{"compound": "antifluorite Li2Te", "method": "mBJ", "effective mass of electrons [mₑ]": 0.39}